DFT results

r2SCAN+rVV10 with HSE06 band edges gives a tetragonal ZnF2(101)/rhombohedral RbErS2(10-14) junction, coincidence cell 2 (remark: 4f levels left out) a barrier height for holes going from ZnF2 to RbErS2 of -3.63 eV and a barrier height for electrons going from RbErS2 to ZnF2 of -0.635 eV.
r2SCAN+rVV10 predicts that P4/mmm CoPt(100) on Pnma ZrPtGe(100) has a work of separation per unit area of 5.32 J/m², a shortest interfacial contact distance of 2.61 angstrom and a work function difference (CoPt minus ZrPtGe) of 1.10 eV.
r2SCAN+rVV10 with HSE06 band edges gives Fm-3m ScB12(100) on Pcca BiGaO3(001) (remark: this method failed a lab check: a barrier's change between two metals on one substrate) an n-SBH of 1.16 eV and a p-SBH of 1.78 eV.
r2SCAN+rVV10 predicts that the orthorhombic KNbO3(010)/cubic InP(110) interface has a work of separation per unit area of 0.884 J/m², a shortest interfacial contact distance of 2.24 angstrom and a dipole potential step across the interface of -1.30 eV.